Simulation summary

Calculations on the reaction Ge2H6(g) → GeH3* + GeH3* (dissociative adsorption) at the two atoms of one dimer (bare Si and bare Si) on otherwise H-covered Si0.25Ge0.75(001)-2×1 (2.51 nm² cell) with HSE06-D3(BJ)//r2SCAN+rVV10 (remark: r2SCAN+rVV10 missed its lab check on barriers; a lower path may exist; one random arrangement of the alloy) yield an activation barrier (from the adsorbed state) of 0.70 eV, a transition-state energy (relative to the separated reactants) of -0.01 eV and an overall barrier (largest rise from any state to a later one) of 0.70 eV.

Calculations on the etch step (*Si)3SiH + HBr(g) → (*Si)3SiBr + H2(g) (HBr replacing H) on Si(111) with a full layer of H, one on each top Si atom (1.15 nm² cell) with RPBE//r2SCAN+rVV10 (remark: r2SCAN+rVV10 missed its lab check on barriers) yield an activation barrier (from the adsorbed state) of 1.41 eV, a transition-state energy (relative to the separated reactants) of 1.46 eV, a reverse barrier (from the adsorbed products) of 2.15 eV and an overall barrier (largest rise from any state to a later one, desorption included) of 1.46 eV.